Calculated properties

formula, system, method, remark, (0/-2) level relative to the valence band maximum [eV], (0/-2) level's depth below the conduction band minimum [eV], (-2/-4) level relative to the valence band maximum [eV], (-2/-4) level's depth below the conduction band minimum [eV]
wurtzite beryllia, interstitial argon atom (Ar_i), DD-RSH-CAM, the carriers may be the host's own; a lower state may be missing; the host's gap may be too wide; this method missed its lab check, 9.36, 2.30, 10.50, 1.16